Calculated properties

Within LAK on r2SCAN geometries, an O atom (neighbours Zn at 1.83 Å (which has 3 O), In at 2.16 Å (5 O), In at 2.21 Å (5 O); 3.89 Å from the defect) at an O vacancy (charge +1; the missing O was bonded to 3 In and 1 Ga; nearest metals In at 2.3 Å, Ga at 2.3 Å, In at 2.4 Å, In at 2.5 Å and In at 3.6 Å) in low-density a-InGaZnO₄ model with ρ = 4.75 g·cm⁻³ (remark: not checked against measurements; a learned potential made the glass; this form is never the stable one in HSE06) is found to have an A_iso(¹⁷O) of -33.5 MHz, a smallest-magnitude ¹⁷O A-tensor principal component of -20.9 MHz, a principal value of A(¹⁷O) with the second-largest magnitude of -21.2 MHz and an oxygen-17 principal hyperfine parameter A of largest magnitude of -58.4 MHz. An O atom (neighbours Zn at 2.01 Å (which has 4 O), In at 2.08 Å (4 O), In at 2.19 Å (6 O), In at 2.20 Å (6 O); 4.0 Å from the defect) at an O vacancy holding one H (charge 0; as H on metal; the missing O was bonded to 1 In and 2 Zn; nearest metals Zn at 1.8 Å, Zn at 2.2 Å, Zn at 2.8 Å, In at 3.0 Å and Zn at 3.3 Å) in a-In–Ga–Zn–O with cation ratio In:Ga:Zn = 1:1:2 was studied in HSE06 on r2SCAN geometries (remark: not checked against measurements; a learned potential made the glass; it may ionize in a larger cell; this form is never the stable one in HSE06), where its A_iso(¹⁷O) equals -87.0 MHz, its smallest-magnitude ¹⁷O A-tensor principal component equals -76.0 MHz, its principal value of A(¹⁷O) with the second-largest magnitude equals -76.0 MHz and its oxygen-17 principal hyperfine parameter A of largest magnitude equals -108 MHz.